Calculated properties

transition-state theory on rev-vdW-DF2//r2SCAN+rVV10 run on hydroxylated α-cristobalite SiO2(101) (single silanols, 4.9 OH/nm²), reaction O-SiH2(NEt2)* + N2H4 → O-SiH2(NHNH2)* + HNEt2 (co-reactant's ligand exchange; following O-H* + SiH2(NEt2)2 → O-SiH2(NEt2)* + HNEt2; the grafted Si is bonded to one O of the surface), 1.63 nm² cell (remark: r2SCAN+rVV10 missed its lab check on barriers; a higher saddle may lie on the way; the products lie above the transition state) finished: log10 of the first-order rate constant in s⁻¹ for barrier crossing from the adsorbed state at 300 °C = 5.2, log10 of the first-order rate constant in s⁻¹ for barrier crossing from the adsorbed state at 400 °C = 6.1